{"formula": "(010) ordered Ge0.5Si0.5O2 surface", "sg": "Cmmm, #65", "case": "9.2 Å thick", "xc": "HSE06@PBE", "ionization energy [eV]": 8.87}
{"formula": "PtCoO2", "sg": "R-3m, #166", "case": "Fe substituting for Co, (0001) biaxial strain ε_∥ = -2.25% (ordered-cell indexing), 14.3% Fe", "xc": "RPBE", "D(E) averaged from about 0.4 eV below to about 0.4 eV above E_F [states/eV per atom]": 0.383, "spin polarization P close to the Fermi level [%]": -30.63, "net μ_spin per cell [μ_B]": 0.700, "maximum spin magnetic moment on a single atom [μ_B]": 0.852}
{"formula": "(11-20) Si2CGe surface", "sg": "P3m1, #156", "case": "5.2 Å thick", "xc": "DFT-PBE", "electron work function [eV]": 4.93}
{"formula": "ordered CsCl0.5Br0.5", "sg": "P4/mmm, #123", "case": "S substituting for Cl, sublattice concentration 1/8", "xc": "DFT-PBEsol", "lattice parameter a [Å]": 5.883, "lattice constant c [Å]": 4.191, "average bond length at the dopant site (8 nearest neighbors) [Å]": 3.633, "atomic volume change ΔΩ/Ω_0 [%]": 0.292}
{"formula": "anatase HfO2", "sg": "I41/amd", "case": "(100) surface, 8.0 Å film", "xc": "DFT-PBE", "surface energy γ [J m-2]": 0.98}
{"formula": "B3 AgBr", "measured": "AgBr (Fm-3m): shear modulus = 8.8 GPa, Young's modulus = 24.7 GPa, Poisson's ratio = 0.401 (isotropic-solid value)", "xc": "AM05", "arithmetic mean of the Voigt and Reuss shear moduli [GPa]": 4.14, "E_Hill [GPa]": 11.91, "C11 [GPa]": 34.70, "C12 [GPa]": 31.05, "C44 [GPa]": 7.09, "Poisson's ratio from the Hill-averaged bulk and shear moduli": 0.439}
{"formula": "Pb4Te3S", "sg": "Pm-3m", "xc": "rev-vdW-DF2", "K_0 [GPa]": 42}
{"formula": "MoSeS", "sg": "P-3m1, #164", "case": "Bi substituting for Mo (next to 6 S), Bi doping level: 25%", "xc": "PBE+D3(BJ)", "calculated gap between the highest occupied and lowest unoccupied levels [eV]": 0.000}
{"formula": "BaMg2P2", "sg": "P-3m1", "case": "(11-20) surface, 13.2 Å film", "xc": "DFT-PBE", "calculated band gap E_g [eV]": 1.42}
{"formula": "PdPb2", "sg": "I4/mcm, #140", "xc": "DFT-PBE", "D(E) averaged from about 0.4 eV below to about 0.4 eV above E_F [states/eV per atom]": 0.483}
{"formula": "ordered InSe0.5S0.5", "sg": "P-6m2, #187", "xc": "PBE+D3(BJ)", "C13 [GPa]": 14.99, "C33 [GPa]": 37.06, "C44 [GPa]": 11.16}
{"formula": "K2BaSnO4", "sg": "P-1, #2", "xc": "DFT-PBEsol", "lattice parameter a [Å]": 3.460, "cell length b [Å]": 6.459, "lattice constant c [Å]": 6.499, "density ρ [g/cm3]": 4.784, "average nearest-neighbor distance ⟨d_NN⟩ [Å]": 2.313, "average distance between K and its 5 nearest neighbours [Å]": 2.703}
{"formula": "Sn4S3Se5", "sg": "Pm", "case": "sheet, 2 layers", "xc": "HSE03", "remark": "doubtful", "electron affinity χ [eV]": 5.08}
{"formula": "ordered Ge0.7Si0.3", "sg": "Cm, #8", "case": "P substituting for Si (next to 3 Ge and 1 Si), sublattice concentration 1/9", "xc": "LAK", "remark": "doubtful: it includes the strain energy of another functional's geometry", "ΔE_sub [eV]": 0.81}
{"formula": "NiAs-type NiBi", "sg": "P63/mmc, #194", "measured": "formation enthalpy = -1.85 kcal/mol, or -0.0401 eV/atom (298 K)", "xc": "MACE-MPA-0 (machine-learned potential)", "ΔE_f [eV/atom]": -0.04}
{"formula": "InAlN2", "sg": "Pmc21", "case": "(010) surface, 17.4 Å film", "xc": "HSE06@PBE", "ionization energy [eV]": 5.95}